Ag3 Au5 Zn8 in Pm-3m, #221 / PBE (remark: doubtful) / DOS within ~0.4 eV of EF 0.233 states/eV per atom
bronze-phase TiO₂, (001) slab, 12.5 Å film / r2SCAN / calculated bandgap energy 2.95 eV; vs observed: TiO2 (TiO2 (B), C2/m): band gap 3.0 eV (n-type)